First-principles data

silanol-terminated SiO2(101) in the α-cristobalite structure, α_OH = 4.9 OH/nm² (single silanols only), reaction O-H* + Hf(OEt)4 → O-Hf(OEt)3* + EtOH (first ligand exchange), 1.63 nm² cell by r2SCAN+rVV10 → r(Hf-O), bond formed, in the product geometry 1.98 Å